Computed values

At the DFT-PBEsol level, Co3Au3Sn2 (P-6m2, hexagonal) (biaxial ε_∥ = +1.5%, (0001) plane) shows a strain normal to the (0001) plane of -1.628 %.